Calculated properties

rev-vdW-DF2 predicts that MoI2 adsorbed on the Mo(321) surface (remark: this method missed its lab check; some starts fell apart, so it may be short-lived) has a reaction energy of formation from solid molybdenum, gaseous HI and gaseous H2 of -4.95 eV.
rev-vdW-DF2 predicts that CCCC adsorbed on the Ru(10-15) surface (remark: this method missed its lab check) has a formation energy ΔEf with respect to gaseous CH4 and H2 of 4.96 eV.
r²SCAN gives one F atom replacing one O atom in a-InGaZnO4 at a reduced density of 4.75 g/cm³ (O site with d(O–Ga) = 1.83 Å and d(O–In) = 2.10, 2.21 Å in the defect-free cell, εF at CBM, μ = ½E(F2) and ½E(O2)) (remark: a learned potential made the glass; not checked against measurements; one site in one model; includes a lasting rearrangement of the glass) a defect formation energy E^f[X^q] for q = -1 of 0.19 eV.